Simulation summary

compound, case, theory, remark, result
gaseous methoxo(methyl)bis(methylcyclopentadienyl)zirconium (Zr(MeCp)2Me(OMe)), "O atom (bonded to C and Zr), isolated molecule", r2SCAN on r2SCAN+rVV10 geometries, -, "O Bader charge (ground state) -1.23 e; Bader charge on core-ionised O, counting the hole's positive charge -0.72 e"
gaseous As2, name: diarsenic, ωB97M-V//ωB97X-D3(BJ), not checked against measurements, vertical electron affinity (VEA) 0.74 eV; EA_adiab 0.88 eV; VDE (anion) 0.98 eV
bare Ru(0001), "C atom (in C12H13Ru; bonded to 2 C and Ru, and to Ru of the surface) of reacted (benzene)(1,3-cyclohexadiene)ruthenium (split into C12H13Ru (on Ru) and H (on Ru)), coverage 0.99 per nm²", PBEsol ΔSCF on r2SCAN+rVV10 geometries, not checked against measurements; other products may be lower, "core-level C 1s binding-energy shift (relative to C bonded to H, 2 C and Ru in gaseous Ru(C6H6)(chd), 1.42, 1.43 and 2.13 Å from its heavy neighbours, after adding the adsorbate-free surface's work function) -0.42 eV"
free-standing (111) slab of polar orthorhombic (Pca21) Hf0.5Zr0.5O2 with 5 cation layers, "polar axis c, Hf and Zr in alternate planes, with 2 × (O replaced by 2 F) on each face per 45 Å² cell", one-shot HSE06 on r2SCAN+rVV10 orbitals and geometries, not checked against measurements; the k-mesh can miss a band edge, "electron affinity from the bulk CBM at the positive polar surface 1.55 eV; electron affinity χ of the negatively poled surface, referenced to the bulk conduction band minimum 4.71 eV"
gas-phase reaction Cu(nacnac)(CO) → Cu(nacnac) + CO, "nacnac: N,N'-dimethyl-2,4-pentanediiminato", a collision-limit estimate on PBE0-D3(BJ), not checked against measurements, upper limit of log10 k∞ (k∞ in s⁻¹) at 200 °C 2.3; upper limit of log10 k∞ (k∞ in s⁻¹) at 300 °C 5.1; upper limit of log10 k∞ (k∞ in s⁻¹) at 400 °C 7.0
amorphous SiO2 surface bearing 4.1 OH groups per nm², "reaction O-H* + Ru(cymene)(chd) → O-Ru(cymene)(chd·H)* (Ru(cymene)(chd) = (1,3-cyclohexadiene)(p-cymene)ruthenium) at a full inhibitor layer of acetic acid (bound by AcOH + OH* → C2H3O2* + H2O; 3.4 per nm²), less one molecule per cell,, 1.45 nm² cell, gas at 10 Pa", transition-state theory on HSE06-D3(BJ)//r2SCAN+rVV10, not checked against measurements; an unconfirmed saddle; one patch of a glass that a learned potential made; the slab has a lower form; with estimated vibrations, "Arrhenius activation energy of the reaction from the adsorbed state at 250 °C 0.68 eV; log10 of the surface reaction rate constant relative to the adsorbed state, k in s⁻¹, T = 250 °C 6.0; log10 of the one-way (forward) rate per site in s⁻¹ at 250 °C, with no reverse reaction -2.7"
the gas-phase ion-pair formation e⁻ + InHEt2 → InHEt⁺ + C2H5⁻ + e⁻, -, ωB97M-V//ωB97X-D3(BJ), not checked against measurements, 0 K thermochemical threshold energy 8.84 eV
heavily doped InP (F-43m) with 1.56% substitution of P by Se ([Se] = 3.1×10²⁰ cm⁻³), "periodic array of neutral dopants, at the undoped r2SCAN+rVV10 lattice, no spin-orbit coupling", TASK on r2SCAN geometries, not checked against measurements, "energy shift of the top of the valence band on doping, with the cores of the host atoms lined up -0.028 eV; Bloch spectral weight of the VB edge 99 %; selenium character of the valence band edge 0.6 %; dopant-induced CB edge shift (host-core reference) -0.059 eV; unfolded spectral weight of the conduction band minimum 97 %; Se character of the CBM 1.2 %"